According to PBEsol, Al3 Os2 in I4/mmm has a ρ_ph(300 K) in the ab plane of 10.68 micro-ohm cm, a c-axis electron-phonon resistivity at 300 K of 42.48 micro-ohm cm, a λ of 0.241 and a mean free path of electrons at 300 K of 11.07 nm.
At the PBEsol level, C1 N2 Ta2 W1 in P3m1 (remark: doubtful) shows a ρ_ph(300 K) in the ab plane of 25.61 micro-ohm cm, a c-axis electron-phonon resistivity at 300 K of 60.02 micro-ohm cm, a λ of 0.079 and a mean free path of electrons at 300 K of 26.06 nm.